Simulation summary

| compound | case | functional | remark | result |
|---|---|---|---|---|
| NH-terminated TiN(111) (a full NH monolayer on the sites of the next N layer) | reaction N-H* + MoO2Cl2 → N-MoO2Cl* + HCl, 0.93 nm² periodic slab, gas held at 10 Pa | transition-state theory on optB88-vdW//r²SCAN+rVV10 | r2SCAN+rVV10 missed its lab check on sticking probabilities; crowded by its periodic images; the adsorbed molecule is an ion | activation energy for reaction out of the adsorbed state from the Arrhenius equation at 250 °C 1.14 eV; log10(k/s⁻¹) from the adsorbed state at 250 °C 0.4 |
| amorphous Si3N4 with 4.3 NH2 and 4.3 NH per nm² | reaction CH3O3S* + H2O → MeSO3H + OH* at a full inhibitor layer of methanesulfonic acid (bound by MeSO3H + NH2* → CH3SO3* + NH3; 3.4 per nm²), 1.16 nm² cell, gas at 10 Pa | transition-state theory on r²SCAN+rVV10 | this method missed its lab check on layers' densities and losses; its edge-sharing tetrahedra may be unusually reactive; one patch of a glass that a learned potential made; the slab has a lower form | activation energy for reaction out of the adsorbed state from the Arrhenius equation at 250 °C 1.67 eV; log10(ν / s⁻¹) of the reaction out of the adsorbed state at 250 °C 11.7; log10(k/s⁻¹) from the adsorbed state at 250 °C -4.4; log10(k_rev/s⁻¹) at 250 °C -3.4; activation energy from the local Arrhenius slope for gaseous product desorption at 250 °C 1.16 eV; log10 A (s⁻¹) for desorption of the gaseous product at 250 °C 18.2 |
| methylated amorphous SiO2 with 2.8 × 10¹⁴ Si-CH3/cm² and 1.4 × 10¹⁴ OH/cm² (SiOCH model) | reaction O-H* + Hf(NO3)4 → O-Hf(NO3)3* + HNO3, 1.45 nm² periodic slab, gas held at 10 Pa | transition-state theory on optB88-vdW//r²SCAN+rVV10 | r2SCAN+rVV10 missed its lab check on sticking probabilities; one patch of a glass that a learned potential made; the saddle covers only an earlier part of the step; the slab may have a lower form | activation energy for reaction out of the adsorbed state from the Arrhenius equation at 250 °C 0.38 eV; log10(k/s⁻¹) from the adsorbed state at 250 °C 8.9; log10 of the reactive sticking probability at 250 °C -0.5 |
| amorphous Al2O3 with 7.2 OH per nm² | reaction O-H* + MoO2Cl2 → O-MoO2Cl* + HCl at a full inhibitor layer of bis(dimethylamino)dimethylsilane (bound by SiMe2(NMe2)2 + H* → SiC4H12N* + C2H7N; 1.8 per nm²), less one molecule per cell,, 1.11 nm² cell, gas at 10 Pa | transition-state theory on rev-vdW-DF2//r²SCAN+rVV10 | not checked against measurements; one patch of a glass that a learned potential made; the slab has a lower form; with estimated vibrations | activation energy for reaction out of the adsorbed state from the Arrhenius equation at 400 °C 0.65 eV; log10(k/s⁻¹) from the adsorbed state at 400 °C 8.4; log10(k_rev/s⁻¹) at 400 °C 8.7; activation energy from the local Arrhenius slope for gaseous product desorption at 400 °C 0.41 eV; log10 k in s⁻¹ for the product desorption step at 400 °C 12.4; log10 of the reactive sticking probability at 400 °C -0.5 |
| bare Cu(111) surface | reaction [C5H7O2]* + HfCp2Cl2 → Cl* + [C5H7O2]Hf(C5H5)2Cl* (HfCp2Cl2 = dichlorobis(cyclopentadienyl)hafnium) at a full inhibitor layer of acetylacetone (enol) (bound by Hacac → C5H7O2* + ½ H2; 2.7 per nm²), 1.48 nm² periodic slab, gas held at 10 Pa | transition-state theory on optB88-vdW//r²SCAN+rVV10 | not checked against measurements; a higher saddle may lie on the way; an unconfirmed saddle; with estimated vibrations | activation energy for reaction out of the adsorbed state from the Arrhenius equation at 250 °C 0.87 eV; log10(k/s⁻¹) from the adsorbed state at 250 °C 4.2; log10(r_fwd / s⁻¹) per site at 250 °C, reverse reaction neglected -0.5 |
| bare Ru(0001) surface | reaction Ru(EtCp)2 → C14H17Ru* + H* (by C-H scission; Ru(EtCp)2 = bis(ethylcyclopentadienyl)ruthenium) at a full inhibitor layer of aniline (bound by aniline → C6H6N* + ½ H2; 1.9 per nm²), less one molecule per cell,, 1.57 nm² periodic slab, gas held at 10 Pa | transition-state theory on optB88-vdW//r²SCAN+rVV10 | not checked against measurements; with estimated vibrations | activation energy for reaction out of the adsorbed state from the Arrhenius equation at 250 °C 0.52 eV; log10(k/s⁻¹) from the adsorbed state at 250 °C 8.0; log10(k_rev/s⁻¹) at 250 °C 6.7; log10 of the reactive sticking probability at 250 °C 0.0 |
| bare W(110) | reaction HfCp(NMe2)3 → C11H22HfN3* + H* (by C-H scission; HfCp(NMe2)3 = (cyclopentadienyl)tris(dimethylamido)hafnium) at a full inhibitor layer of 3-hexyne (bound by hexyne → C6H9* + ½ H2; 3.4 per nm²), 1.48 nm² cell, gas at 10 Pa | transition-state theory on optB88-vdW//r²SCAN+rVV10 | not checked against measurements; with estimated vibrations | activation energy for reaction out of the adsorbed state from the Arrhenius equation at 250 °C 2.64 eV; log10(k/s⁻¹) from the adsorbed state at 250 °C -17.2; log10 of the reactive sticking probability at 250 °C -27.8 |
| amorphous HfO2 surface with an OH density of 6.7 nm⁻² | reaction O-H* + hexyne → O-(hexyne·H)* (hexyne = 3-hexyne), 1.19 nm² periodic slab, gas held at 10 Pa | transition-state theory on HSE06-D3(BJ)//r²SCAN+rVV10 | r2SCAN+rVV10 missed its lab check on sticking probabilities; a lower path may exist; one patch of a glass that a learned potential made | activation energy for reaction out of the adsorbed state from the Arrhenius equation at 250 °C 1.86 eV; log10(k/s⁻¹) from the adsorbed state at 250 °C -7.1; log10(k_rev/s⁻¹) at 250 °C -14.6; log10 of the reactive sticking probability at 250 °C -15.0 |
| clean TiSi2(001) with the C54 structure | reaction [C4H9S]* + MoCl5 → Cl* + [C4H9S]MoCl4 at a full inhibitor layer of butanethiol (bound by BuSH → C4H9S* + H*; 5.1 per nm²), 1.57 nm² periodic slab, gas held at 10 Pa | transition-state theory on optB88-vdW//r²SCAN+rVV10 | not checked against measurements; each molecule is taken to wait as the bound ion; from a constrained structure, not a true saddle; other bonds change too; the adsorbed precursor is ionized, so this holds only at about one per cell; the slab has a lower form; with estimated vibrations | activation energy for reaction out of the adsorbed state from the Arrhenius equation at 400 °C 1.58 eV; log10(k/s⁻¹) from the adsorbed state at 400 °C -1.1 |
| bare Mo(110) surface | reaction [C4H9S]* + TaCl5 → Cl* + [C4H9S]TaCl4* at a full inhibitor layer of butanethiol (bound by BuSH → C4H9S* + ½ H2; 5.9 per nm²), less one molecule per cell,, 1.54 nm² periodic slab, gas held at 10 Pa | transition-state theory on rev-vdW-DF2//r²SCAN+rVV10 | not checked against measurements; from a constrained structure, not a true saddle; its electronic state is in doubt; the adsorbed precursor is ionized, so this holds only at about one per cell; the top may be a constrained point on the way into the layer; with estimated vibrations | activation energy for reaction out of the adsorbed state from the Arrhenius equation at 400 °C 1.43 eV; log10(k/s⁻¹) from the adsorbed state at 400 °C 1.9 |